{"formula": "N dangling bond (backed by two Si and one Ga) near the interface of Si3N4 on the polar faces of Al0.25Ga0.75N", "case": "1.4 Å inside a-Si3N4, from interface 1, the metal face (0001) of Al0.25Ga0.75N against Si3N4", "xc": "TASK", "remark": "one site in one model; the glass itself may hold the carrier; the carrier is trapped on other atoms nearby; the same calculation in HSE06 missed its lab check", "transition level above valence band of Al0.25Ga0.75N (0/-1) [eV]": 0.97}